LaCu2SnN (No. 63); r2SCAN meta-GGA; single-crystal elastic constant C44 59.5 GPa; single-crystal elastic constant C55 59.3 GPa; single-crystal elastic constant C66 44.6 GPa
SbSCl (antimony sulfochloride) (No. 62); r2SCAN+rVV10; conduction-band effective mass along b 0.30 m_0; electron mass parallel to the c-axis 1.6 m_0; electron effective mass along a 1.7 m_0